r²SCAN run on a-InGaZnO₄ (cooling rate 270 K/ps), O atom (bonded to 2 In and 2 Zn; 2.52 Å from the defect) at an O vacancy holding one H (charge +1; as H on metal; the missing O was bonded to 2 In, 1 Ga and 1 Zn; nearest metals Ga at 1.8 Å, Zn at 2.2 Å, In at 2.6 Å, In at 2.8 Å and Ga at 3.3 Å) (remark: such values missed their lab check; a learned potential made the glass) finished: ¹⁷O NMR quadrupolar coupling parameter C_Q = 5.26 MHz, asymmetry parameter η of the electric field gradient tensor = 0.74